Simulation summary

compound, space group, method, result
TlCuPuSe₃, Cmcm, r2SCAN+rVV10, magnitude of the Pu spin magnetic moment with spin-orbit coupling 4.06 μ_B; total spin moment (SOC included) 3.88 μB per formula unit
TaV₃Se₈, R3̄m, r2SCAN+rVV10, magnitude of the V spin magnetic moment with spin-orbit coupling 1.44 μ_B; magnitude of the Se spin magnetic moment with spin-orbit coupling 0.11 μ_B; total spin moment (SOC included) 4.11 μB per formula unit
FrGdTe₄, P4/nbm, r2SCAN+rVV10, magnitude of the Gd spin magnetic moment with spin-orbit coupling 7.04 μ_B
Cu₂CoSn₃S₈, R3̄m, r²SCAN, magnitude of the Co spin magnetic moment with spin-orbit coupling 1.20 μ_B; total spin moment (SOC included) 1.00 μB per formula unit
Sn₂WF₈, C2/m, r2SCAN+U+rVV10, magnitude of the W spin magnetic moment with spin-orbit coupling 0.91 μ_B; total spin moment (SOC included) 1.95 μB per formula unit
Na2MgPuTe4, P2/m, r2SCAN+rVV10, magnitude of the Pu spin magnetic moment with spin-orbit coupling 4.31 μ_B
CdWSbO6, P42nm, r2SCAN+U, magnitude of the W spin magnetic moment with spin-orbit coupling 0.42 μ_B
Ag₂NiI₄, Fmm2, r2SCAN+U+rVV10, magnitude of the Ni spin magnetic moment with spin-orbit coupling 1.56 μ_B
Sn₂VF₆, C2/m, r2SCAN+U+rVV10, magnitude of the V spin magnetic moment with spin-orbit coupling 2.23 μ_B
Hf₃TaMn₃Fe₅, P3m1, r²SCAN, magnitude of the Hf spin magnetic moment with spin-orbit coupling 0.56 μ_B; magnitude of the Ta spin magnetic moment with spin-orbit coupling 0.79 μ_B; magnitude of the Mn spin magnetic moment with spin-orbit coupling 2.35 μ_B; total spin moment (SOC included) 14.47 μB per formula unit
Rb₂Ca₂NpO₆, C2/m, r2SCAN+U, magnitude of the Np spin magnetic moment with spin-orbit coupling 0.98 μ_B; total spin moment (SOC included) 0.94 μB per formula unit
Tl₂CrBr₄, I4/mmm, r2SCAN+U+rVV10, magnitude of the Cr spin magnetic moment with spin-orbit coupling 3.63 μ_B; total spin moment (SOC included) 4.00 μB per formula unit
MnIn₂SbSe₆, C2/c, r2SCAN+rVV10, magnitude of the Mn spin magnetic moment with spin-orbit coupling 4.00 μ_B; total spin moment (SOC included) 4.01 μB per formula unit
LiYbW₂O₈, P2/c, r²SCAN, magnitude of the Yb spin magnetic moment with spin-orbit coupling 0.86 μ_B
TlTi₂Br₆, C2/m, r2SCAN+U+rVV10, magnitude of the Ti spin magnetic moment with spin-orbit coupling 1.26 μ_B; total spin moment (SOC included) 3.00 μB per formula unit
PaPuZr2N4, P2/m, r²SCAN, magnitude of the Pu spin magnetic moment with spin-orbit coupling 4.10 μ_B
Ce₂RhIr₃Si₄, P4̄m2, r²SCAN, magnitude of the Ce spin magnetic moment with spin-orbit coupling 0.61 μ_B
Mg₁₄CrSb, P6̄m2, r²SCAN, magnitude of the Cr spin magnetic moment with spin-orbit coupling 4.09 μ_B
BaNiPuS3, Cmcm, r²SCAN, magnitude of the Ni spin magnetic moment with spin-orbit coupling 0.65 μ_B; magnitude of the Pu spin magnetic moment with spin-orbit coupling 4.24 μ_B; total spin moment (SOC included) 3.85 μB per formula unit
CuPtO4, P21/c, r²SCAN, magnitude of the Cu spin magnetic moment with spin-orbit coupling 0.86 μ_B; magnitude of the Pt spin magnetic moment with spin-orbit coupling 0.22 μ_B; total spin moment (SOC included) 0.90 μB per formula unit
TiTaV₂Ge₂, P4mm, r²SCAN, magnitude of the V spin magnetic moment with spin-orbit coupling 0.47 μ_B
La₂Co₂Te, P6₃/mmc, r²SCAN, magnitude of the La spin magnetic moment with spin-orbit coupling 0.16 μ_B; magnitude of the Co spin magnetic moment with spin-orbit coupling 1.75 μ_B; total spin moment (SOC included) 2.33 μB per formula unit
Tl3GdS3, P21/m, r2SCAN+rVV10, magnitude of the Gd spin magnetic moment with spin-orbit coupling 6.93 μ_B
Ti₈VSb₂, Immm, r²SCAN, magnitude of the V spin magnetic moment with spin-orbit coupling 0.51 μ_B